At the LDA level, wurtzite ZnO co-doped with Na (16.7% of cation sites) and Al (16.7% of cation sites) (fully relaxed, single Zn32Na8Al8O48 SQS) (remark: not checked against measurements) shows an ε11^S (static, ⊥ c) of 8.81 and an ε33^S (static) of 9.37.
According to PBE0-D3(BJ)//ωB97X-D3(BJ), the gas-phase ion-pair formation e⁻ + isoprene → CH3CCH2⁺ + C2H3⁻ + e⁻ (parent molecule: 2-methyl-1,3-butadiene) (remark: not checked against measurements) has a 0 K thermochemical limit for the reaction of 11.68 eV.
At the rev-vdW-DF2 level, ligand dissociation AlH2(N(CH3)3)* → AlH2* + N(CH3)3* on the Al/Ni-terminated (110) facet of NiAl shows an aluminum-nitrogen distance in the activated complex (bond being broken) of 3.65 Å, a magnitude of the imaginary vibrational wavenumber at the saddle point, slab kept rigid of 42 cm-1, a net charge on the adsorbate at the saddle point (Bader partitioning) of 0.53 e and a ZPE correction to the forward barrier of -0.07 eV.
According to LAK on r2SCAN geometries, an O atom (bonded to 2 In and 1 Ga; 2.98 Å from the defect) at interstitial H (charge +1; as a hydroxyl; nearest metals Ga at 2.5 Å, In at 2.6 Å, In at 2.6 Å, In at 2.9 Å and In at 2.9 Å) in indium gallium oxide (amorphous, 1 In per 2 Ga) (remark: such values missed their lab check; a learned potential made the glass; includes a lasting rearrangement of the glass) has a ¹⁷O quadrupole coupling constant (C_Q) of 5.58 MHz.
According to HSE06 ΔSCF on r2SCAN+rVV10 geometries, a surface Si atom (bonded to 3 Si, and to Cl of the adsorbate; 0.3 Å below the adsorbate-free surface's top heavy atom) beside the adsorbed product of the step SiMe3Cl → SiMe3* + Cl* on clean Si(100)-p(2×2) with buckled dimers (coverage 0.85 × 10¹⁴ cm⁻²) (remark: its lab check passed, but had no case like this; the product may have lower forms) has a Si 2p3/2 binding energy (referenced to the vacuum level of the adsorbate-free surface, calibrated to one measured line) of 105.12 eV and a ΔBE(Si 2p3/2) vs. the substrate peak of 0.82 eV.
According to RPBE on rescaled r2SCAN geometries, an extra H atom in amorphous W2N (in one cell, at the most stable site, with nearby atoms W 1.94, W 1.96, W 1.98 Å away, without zero-point energy) (remark: not checked against measurements; a learned potential made the glass) has an energy of solution per solute atom at the most favorable site with respect to gas-phase H2 of -0.15 eV.
At the optB88-vdW//rev-vdW-DF2 level, the surface reaction BF(ads) → B(ads) + F(ads) on Ir(211) (remark: the same calculation in rev-vdW-DF2 missed its lab check; the barrier may be too low, as DFT didn't follow the whole path) shows an activation barrier relative to the adsorbed reactant of 1.68 eV.
At the PBE0-D3(BJ)//ωB97X-D3(BJ) level, gaseous PCl2(NEt2) (name: dichloro(diethylamino)phosphine) (remark: not checked against measurements) shows an ionisation energy (vertical) of 8.90 eV, an adiabatic electron affinity (AEA) of 0.85 eV and an anion VDE of 3.11 eV.
At the PBE0-D3(BJ) level, gaseous [FeI2]2 (remark: a ground state's spin is unsure) shows a total dipole moment of 0.11 D, an E(HOMO) of -7.52 eV, a calculated ΔE_HOMO-LUMO of 4.23 eV, a zero-point vibrational energy of 9.1 kJ mol⁻¹, a standard molar entropy at 298 K of 479 J/(mol K) and an ω of the strongest IR band (harmonic) of 288 cm-1.
At the harmonic transition-state theory on rev-vdW-DF2 level, the ligand-dissociation step Rh(cyclo[C(CH2)CHCHCHCH])* ⟶ Rh* + cyclo[C(CH2)CHCHCHCH]* at the Rh(211) surface (remark: this method missed its lab check on barriers) shows a base-10 logarithm of the forward reaction rate constant in s⁻¹ at 200 °C of 7.8, a base-10 logarithm of the forward reaction rate constant in s⁻¹ at 300 °C of 8.7, a base-10 logarithm of the forward reaction rate constant in s⁻¹ at 400 °C of 9.3 and a log10 of the site-normalized backward rate constant in s⁻¹ at unit coverages, 300 °C of 9.7.
According to a mean-field microkinetic model on optB88-vdW//rev-vdW-DF2 (worse than guessing on published processes), thermal ALD of Mo on Mo(110) from MoF5, then AlH3(N(CH3)3) (doses: 10 Pa for 2 s then 100 Pa for 10 s, with 5 s purges) (remark: this model missed its lab check; some by-products' volatility is assumed; saturation is unsure, as dense layers rebuild the surface; no growth of Mo, with solid AlN favoured; that may be false, as this functional puts deposition too far uphill; the co-reactant alone keeps depositing its own metal; a gap in growth may be false, as a full layer can jam in the model) has a net Mo atom uptake per ALD cycle at 100 °C of 0.0096 atoms/nm² and a net Mo atom uptake per ALD cycle at 200 °C of 0.00 atoms/nm².
At the RPBE ΔSCF on r2SCAN+rVV10 geometries level, a C atom (bonded to H, C and S, and to Ti of the surface; one of 2 alike) of intact adsorbed thiophene on bare TiN(100) (coverage 0.86 per nm²) (remark: its lab check passed, but had no case like this) shows a C 1s core-level binding energy (CLBE, Fermi-level reference, aligned to one measured peak) of 284.20 eV.
According to ωB97X-D3(BJ), the transition state of the gas-phase abstraction Ru(dmpd)2 + H → Ru(CH3C(CH2)CHC(CH2)CH2)(dmpd) + H2 (doublet path; dmpd: 2,4-dimethylpentadienyl) has an abs(ν_imag) of 1395 cm-1, a sum of Hirshfeld charges on the atoms of the first reactant of 0.02 e and a fragment spin population of reactant 1 of 0.61.
At the LAK on r2SCAN geometries level, an O atom (bonded to 1 In and 2 Zn; to 1 In and 3 Zn without the defect; 2.89 Å from the defect) at interstitial H (charge +1; as a hydroxyl; nearest metals In at 2.6 Å, In at 2.6 Å, Zn at 2.7 Å, Zn at 2.8 Å and Zn at 3.0 Å) in indium zinc oxide (amorphous, 2 In per 1 Zn) (remark: such values missed their lab check; a learned potential made the glass; includes a lasting rearrangement of the glass) shows a ¹⁷O quadrupole coupling constant (C_Q) of 3.79 MHz.
According to r2SCAN (VASP), Sb vacancy at an intrinsic stacking fault on the (111) plane of InSb (space group No. 216) (charge state +1, relative to its bulk site on the lower-energy side of the polar fault) (remark: not checked against measurements; the reference site may not be converged; uncertain by about 0.005 eV from the potential step across the fault) has a relative defect energy ΔE at a hexagonal (h) site 0.5 Å from the fault mid-plane towards the anion-polar face of -0.049 eV, a segregation energy in a hexagonally stacked layer 3.3 Å from the fault centre towards the cation face of -0.005 eV, a relative energy of the site in a cubic-stacked layer 4.3 Å from the fault centre towards the anion-terminated face of 0.005 eV and a site energy at 7.1 Å from the fault center toward the cation face (cubic stacking) of 0.031 eV.
At the scalar-relativistic CCSD(T) level, the isolated neutral Kr–Zr diatomic system (unrestricted formalism, lowest electronic state obtained) (remark: unlike r2SCAN's) shows a net number of unpaired electrons at 1.3 Å of 2, a net number of unpaired electrons at 1.4 Å of 2, a net number of unpaired electrons at 1.5 Å of 2, a net number of unpaired electrons at 1.6 Å of 2, a net number of unpaired electrons at 2.2 Å of 2 and a net number of unpaired electrons at 2.4 Å of 2.
At the r2SCAN+rVV10 level, (001)-oriented polar orthorhombic Hf0.5Zr0.5O2 (space group Pca2_1) between short-circuited (110)-oriented aluminum electrodes (ferroelectric: ordered alloy, 8 cation layers, single domain, electrodes: FCC Al strained to the ferroelectric, interfaces: abrupt, polarization reference: cubic fluorite) (remark: not checked against measurements) shows an average out-of-plane polar displacement of cations relative to anions in the bulk of 0.29 Å.
According to LAK on r2SCAN geometries, a Ga atom (bonded to 4 O; 3.14 Å from the defect) at interstitial H (charge +1; as a hydroxyl; nearest metals In at 2.5 Å, In at 2.7 Å, Ga at 2.7 Å, Ga at 2.9 Å and In at 3.1 Å) in InGaZnO4 in the amorphous state (remark: such values missed their lab check; a learned potential made the glass) has a gallium-71 quadrupolar coupling C_Q of 12.3 MHz.
At the PBEsol on r2SCAN geometries level, Co substituting for Zn at the I2 intrinsic stacking fault on (0001) in ZnO (space group No. 186) (q = 0) (remark: not checked against measurements) shows an E_seg at the site nearest the fault plane, negative for binding of -0.022 eV.
According to ωB97M-V//ωB97X-D3(BJ), the gas-phase reaction CoCl2(C2H4)⁻ → CoCl2⁻ + C2H4 (remark: not checked against measurements) has an energy of dissociation at 0 K of 0.49 eV.
At the scalar-relativistic MP2 level, the isolated neutral V–Cu diatomic system (lowest electronic state found, classical scattering, repulsive part of the potential, vs. center-of-mass energy) (remark: not checked against measurements; less sure, as one determinant describes the pair poorly) shows a diffusion cross section at 100 eV of 3.17 Å², a diffusion cross section at 300 eV of 1.94 Å², a diffusion cross section at 1000 eV of 1.04 Å² and a diffusion cross section at 3000 eV of 0.543 Å².
At the transition-state theory on r2SCAN+rVV10 level, the reaction GeH4(g) → GeH3* + H* (dissociative adsorption) at the two atoms of one dimer (bare Si and bare Si) on clean Si(001)-2x1, one subsurface Sb just under the site (surface cell area 2.36 nm²) (remark: this method missed its lab check on barriers; a barrierless path may exist) shows a log10 of the rate constant in s⁻¹ from the adsorbed state at 800 °C of 10.4 and a log10 of the rate constant in s⁻¹ from the adsorbed state at 1000 °C of 10.7.
According to r2SCAN + Boltzmann transport with a constant mean free path, Ru3Al2B2 (space group No. 65) (geometry optimized at the r²SCAN level, axis convention c < a < b) (remark: this method missed its lab check; the bands' parts of the mean Hall coefficient nearly cancel, so unequal scattering could change even its sign) has an initial slope dρ_H/dB of the ordinary Hall resistivity for B ∥ a at 295 K (negative if electron-like) of 0.487 ×10⁻¹⁰ m³/C, a low-field Hall coefficient R0 for H ∥ b at T = 295 K of 0.945 ×10⁻¹⁰ m³/C, a RH (ordinary, B → 0, B ∥ c, T = 295 K, negative if electron-like) of 0.023 ×10⁻¹⁰ m³/C and an ordinary RH at 295 K (low-field limit, directional average, negative if electron-like) of 0.485 ×10⁻¹⁰ m³/C.
According to r²SCAN, the Cu/TiN/Cu trilayer of fcc Cu(111) and N-terminated rock-salt TiN(111), 15 atomic planes thick (layers given from bottom to top, coincidence supercell of 13:9:13 surface cells, strain ≤ 1%, close-packed directions rotated by 14° then 14° from one crystal to the next, both leads in the same orientation) (remark: an idealized interface) has an interface spacing between the bottom Cu and TiN of 1.76 Å, a nearest-neighbor Cu-N distance (shortest) across the lower TiN/Cu interface of 1.91 Å and a nearest-neighbor Cu-Ti distance (shortest) across the lower TiN/Cu interface of 2.79 Å.
At the transition-state theory with Eckart tunneling on ωB97M-V//ωB97X-D3(BJ) level, the gas-phase reaction MoH2Cp2 + Si(OH)(OSiH3)3 → MoH(OSi(OSiH3)3)Cp2 + H2 (second reactant: a molecular model of a lone silanol; surface modeled: silica) (remark: not checked against measurements) shows a base-10 logarithm of the limiting high-pressure rate constant k∞ in cm³ molecule⁻¹ s⁻¹ at 100 °C of -37.1, a base-10 logarithm of the limiting high-pressure rate constant k∞ in cm³ molecule⁻¹ s⁻¹ at 200 °C of -32.7, a base-10 logarithm of the limiting high-pressure rate constant k∞ in cm³ molecule⁻¹ s⁻¹ at 300 °C of -29.8 and a base-10 logarithm of the limiting high-pressure rate constant k∞ in cm³ molecule⁻¹ s⁻¹ at 400 °C of -27.8.
At the ωB97X-D3(BJ) level, the gas-phase oxidative addition MoCp(CO)(NO) + HI → MoHCpI(CO)(NO) shows a R_I–H (reacting bond in reactant 2) of 1.61 Å, a MBO of the reacting I–H bond in reactant 2 of 0.99 and a Hirshfeld charge on I in the second reactant of -0.06 e.
According to harmonic transition-state theory on r2SCAN+rVV10//rev-vdW-DF2, the CH2C(CH2)NCCHN* → CH2C(CH2)NC* + HCN* step on the Ni-terminated (100) facet of δ-Ni2Si, indexed with b < a < c (remark: the same calculation in rev-vdW-DF2 missed its lab check on barriers) has a base-10 logarithm of the forward reaction rate constant in s⁻¹ at 200 °C of 2.0, a base-10 logarithm of the forward reaction rate constant in s⁻¹ at 300 °C of 4.1, a base-10 logarithm of the forward reaction rate constant in s⁻¹ at 400 °C of 5.6 and a log10 of the site-normalized backward rate constant in s⁻¹ at unit coverages, 300 °C of 3.5.
According to r2SCAN+rVV10, wurtzite Al0.75Sc0.25N with O on 6.25% of the anion sites and compensating vacancies on 2.08% of the cation sites ((0001) film at -1% biaxial strain, one quasi-random Al35Sc12N45O3 cell) has a mean Z*⊥(Al), perpendicular to c of 2.60 e, an average cc component of the Born effective charge tensor of Al of 2.70 e, a mean Z*⊥(Sc), perpendicular to c of 3.02 e, an average cc component of the Born effective charge tensor of Sc of 3.24 e, a mean Z*⊥(N), perpendicular to c of -2.69 e and an average cc component of the Born effective charge tensor of N of -2.77 e.
At the PBEsol level, polar Pca2₁ HfO2 containing Sm on 18.8% of cation sites together with compensating O-site vacancies on 4.69% of O sites (fully relaxed, single Hf26Sm6O61 SQS) (remark: not checked against measurements; the polar phase is strongly distorted) shows a mean electronic dielectric constant of 4.98.
At the HSE06 level, an oxygen–silicon divacancy (v_O–v_Si) in α-quartz SiO2 (space group No. 154) (total spin moment of 1 μB in the -1 charge state and 0 μB in the -2 charge state) (remark: it has rearranged away from the named sites; such values missed their lab check) shows an emission linewidth at 0 K for electron capture by the -1 charge state of 0.67 eV.
At the HISS level, nitrogen at the silicon position (N_Si) in zinc-blende Si0.5Ge0.5 (space group No. 216) (alloy with ordered site occupancy, spin-only moment 0 μ_B at charge state +1, 1 μ_B at charge state 0) (remark: such barriers missed their lab check, and real ones can be far lower) shows a Marcus barrier height for electron trapping at the defect with charge +1 of 1.62 eV.
According to r2SCAN ΔSCF on r2SCAN+rVV10 geometries, a Cl atom (bonded to Al and 2 Ru of the surface; one of 2 alike) of reacted Cl2 (split into 2 × Cl (on Al and Ru)) on clean RuAl(110) surface (coverage 1.00 × 10¹⁴ cm⁻²) (remark: not checked against measurements; other products may be lower) has a Cl 2p3/2 core-level shift vs. Cl-bonded Cl in gaseous Cl2 (adsorbate-free surface work function added to the binding energy) of -4.24 eV, a ΔBE_initial(Cl 2p3/2) vs Cl bonded to Cl in gas-phase Cl2 (adsorbate-free surface WF added) of -0.53 eV and a final-state contribution to the Cl 2p3/2 core-level shift relative to Cl bonded to Cl in gas-phase Cl2 after adding the work function of the adsorbate-free surface of -3.71 eV.